When Lu2Si4Ta2Ti [P4_1, No. 76] is calculated with r²SCAN, the mean energy for a set of vacant lattice sites is 2.73 eV.
We ran r²SCAN on L12 Rh3Ta and found that its mean energy for a set of vacant lattice sites is 2.77 eV.
When IrLaRuSi2 [I-4m2, No. 119] is calculated with r²SCAN, the mean energy for a set of vacant lattice sites is 2.61 eV.
We ran r²SCAN on ZrNi4Sn [F-43m] and found that its mean energy for a set of vacant lattice sites is 1.16 eV.